First-principles data

1. GaAl3P4 in P-43m, interstitial Cr, an ordered alloy: DD-RSH-CAM (remark: this charge state isn't settled) nearest-neighbour Cr–P distance, charge state +2 2.40 angstrom, nearest-neighbour Cr–P distance, charge state +1 2.45 angstrom, nearest-neighbour Cr–P distance, charge state 0 2.44 angstrom